First-principles data

Calculations on orthorhombic manganese orthosilicate [Pnma] with r²SCAN+U yield an average linear thermal expansion coefficient at 300 K from r2SCAN+U in the full quasi-harmonic approximation of 9.0 ppm/K and a degree of cancellation of the positive thermal expansivity contribution by negative-γ phonon modes at T = 300 K (Hubbard-corrected r2SCAN) of 0.00 %.